According to TASK, (N_O + F) near the a-SiO₂/a-InGaZnO₄ interface (model 2) (at a depth of 3.5 Å in amorphous InGaZnO₄ from interface 1) (remark: one site in one model; the glass itself may hold the carrier; includes a wider rearrangement of the stack; an unsure charge correction; the same calculation in HSE06 missed its lab check) has a transition level above valence band of amorphous InGaZnO4 (+4/+3) of 0.55 eV.